{"compound": "alpha-quartz germanium(IV) oxide", "system": "Y at the Ge position neighboring F at the O position, charge -1, spin 1/2, about C1 symmetry, nucleus: O with 1 Ge at 1.69 Å and 1 Y at 2.09 Å, 3.38 Å from the atom with the most spin", "method": "HSE06", "remark": "this charge is never the stable one", "¹⁷O isotropic hyperfine coupling constant [MHz]": -16.3, "anisotropic part b of the ¹⁷O hyperfine interaction (A∥ = a_iso + 2b) [MHz]": -1.25, "oxygen-17 quadrupole coupling constant (QCC) [MHz]": -6.45, "asymmetry parameter η": 0.08, "Voronoi atomic spin population ρ [electrons]": 0.023, "l = 0 projected spin population in the atom's PAW sphere [electrons]": 0.002}
{"compound": "Rh(CH2CHCH2)3* dissociation to Rh(CH2CHCH2)2(CH2CHCH)* + H* at the (100) surface of rhodium", "method": "harmonic transition-state theory on rev-vdW-DF2", "remark": "this method missed its lab check on barriers; it probably has a faster way to split", "log10 of the reaction probability per gas-surface collision at 300 °C": 0.0}
{"compound": "non-crystalline In–Ga–Zn oxide with [In]:[Ga]:[Zn] = 2:1:2", "system": "O atom (bonded to 2 In and 1 Ga; 2.91 Å from the defect) at interstitial H (charge -1; as a hydroxyl; nearest metals In at 2.6 Å, In at 2.7 Å, Ga at 2.7 Å, In at 2.8 Å and In at 3.0 Å)", "method": "LAK on r²SCAN geometries", "remark": "such values missed their lab check; a learned potential made the glass; it may ionize in a larger cell; metals trap two of the electrons, and in HSE06 such forms are almost never as stable as charge +1; includes a lasting rearrangement of the glass", "C_Q (e²qQ/h) of ¹⁷O [MHz]": 4.35}
{"compound": "HfCp(NMe2)3 adsorbed on bare wurtzite ZnO(10-10)", "system": "coverage 0.54 per nm², intact", "method": "RPBE-D3//r²SCAN+rVV10", "remark": "not checked against measurements; partly dissociated, with a bond stretched by over 18%", "binding energy to the surface (negative if bound) [eV]": -2.87}
{"compound": "Zn monomer at a close-packed step on Nb(110)", "method": "PBEsol", "remark": "the same calculation in r2SCAN+rVV10 missed its lab check on barriers", "upper-terrace diffusion barrier (hopping) [eV]": 0.150, "energy barrier for hops parallel to the step, at its lower edge [eV]": 0.263, "interlayer hopping barrier Ea, upper step edge → lower terrace [eV]": 0.434, "step-edge (Ehrlich–Schwoebel) barrier for interlayer hopping, descent saddle minus terrace saddle [eV]": 0.320, "energy barrier for an adatom at the upper step edge to descend by exchange with a step-edge atom [eV]": 0.765, "excess energy of the exchange-descent transition state over the terrace-diffusion transition state [eV]": 0.652}
{"compound": "(101) surface of α-cristobalite SiO2 with 4.9 Q³ silanols/nm²", "system": "loss peak (mostly the symmetric C-H stretch of CH3 bonded to O) in the infrared difference spectrum (after less before, reacting groups only, field normal to the surface, 20 cm-1 line width) of the step O-Hf(OMe)3* + H2O → O-Hf(OH)(OMe)2* + MeOH (earlier: Hf(OMe)4 monomer binds at O-H and loses OMe as MeOH), 1.6 nm² surface cell", "method": "r²SCAN+rVV10", "remark": "such values missed their lab check in r2SCAN+rVV10; the product may have lower forms", "harmonic frequency [1/cm]": 2993}
{"compound": "wurtzite AlN", "space_group": "P63mc", "system": "Ge on Al's site next to Ti on Al's site, charge -1, spin 1/2, about Cs symmetry, nucleus: Al with 4 N at 1.86 to 1.90 Å, 3.32 Å from the atom with the most spin, mean of 2 alike", "method": "HSE06", "remark": "the isotropic part lacks core polarization", "a_iso(²⁷Al) [MHz]": 15.0, "b(²⁷Al) = (A∥ − A_iso)/2 [MHz]": 1.19}
{"compound": "the reaction Hf(CH3NCH2)(N(CH3)2)3* → Hf(N(CH3)2)3* + CH3NCH2* on Si-terminated HfSi(210) (axes b < c < a)", "method": "rev-vdW-DF2", "remark": "this method missed its lab check", "activation energy (Ea) relative to the adsorbed reactant state [eV]": 0.77}
{"compound": "the aqueous cleavage of the Si-N bond of SiF3-NHSi(CH3)3 (a cluster model of SiCN) by OH⁻", "system": "3 further explicit waters, etchant at 1 mol/L, associative path", "method": "ωB97M-V/C-PCM//B3LYP-D4", "remark": "this method missed its lab check", "Gibbs free energy of the fourth transition state (Si-N bond cleavage) relative to the separated reactants at 25 °C [kJ/mol]": -30.7, "Gibbs free energy of the product complex relative to the separated reactants at 25 °C [kJ/mol]": -91.2}
{"compound": "zinc-blende indium monophosphide", "space_group": "F-43m, #216", "system": "S at the P position neighboring P on the In site, charge +1, atom: In with 1 S at 2.52 Å and 3 P at 2.53 to 2.55 Å, 2.5 Å from the defect", "method": "r2SCAN", "ground-state Bader charge of In [e]": 0.90, "shift in the QTAIM atomic charge of In from its value in the defect-free crystal [e]": 0.08}
{"compound": "hafnium zirconate (HfZrO4)", "space_group": "Pc, #7", "system": "Ta at the Hf position, N↑ − N↓ equivalent to 1 μB at q = 0 and 2 μB at q = -1", "method": "HISS", "mass-weighted atomic displacement between the relaxed 0 and -1 charge states [amu^½ Å]": 1.37, "max. atomic displacement, 0/-1 [Å]": 0.14}
{"compound": "amorphous ternary oxide containing indium and zinc in a mole ratio of 1 to 1", "system": "11 O atoms (those within 4 Å of the defect) at an O vacancy (charge +2; the missing O was bonded to 4 In; nearest metals In at 2.2 Å, In at 2.3 Å, In at 2.4 Å, In at 2.8 Å and Zn at 3.2 Å)", "method": "r2SCAN", "remark": "not checked against measurements; a learned potential made the glass; without the cell's charged background, about 0.2 eV higher per unit of positive charge", "average initial-state O 1s core-level binding energy shift relative to the same atoms in the defect-free structure [eV]": 0.18}